First-principles data

pristine Co(0001), ordered monolayer of the phosphonic acid C7H9O3P (R-PO(OH)2 → RPO3H* + ½ H2, R = benzyl), grafting density 3.81 molecules/nm², 2 per simulation cell | optB88-vdW on rev-vdW-DF2 geometries (remark: not checked against measurements; uncertain by about 0.2 μB) | spin moment change Δm_s of the FM slab on coating: -0.1 μB per molecule
pristine Ni(111), ordered monolayer of the carboxylic acid C13H26O2 (R-COOH → RCOO* + ½ H2, R = dodecyl), grafting density 3.85 molecules/nm², 1 per simulation cell | rev-vdW-DF2 (remark: not checked against measurements; uncertain by about 0.2 μB) | spin moment change Δm_s of the FM slab on coating: 0.1 μB per molecule